Cs$_2$PdHgI$_3$Cl$_3$ (Fmm2) was studied in DFT-PBE (remark: doubtful: the cell and its end members may not have kept one structure), where its mixing enthalpy with respect to I4/mmm Cs$_2$PdHgCl$_6$ and I4/mmm Cs$_2$PdHgI$_6$ equals 14.47 meV per atom.